Within LDA (VWN), zinc-blende mercury(II) sulfide (remark: doubtful: it includes the strain energy of another functional's geometry) is found to have a total energy with respect to the P3221 structure of -7.52 meV per atom.
silicon(IV) oxide (#141) was studied in PBE+D3(BJ), where its total energy with respect to the P3221 structure equals 59.22 meV per atom.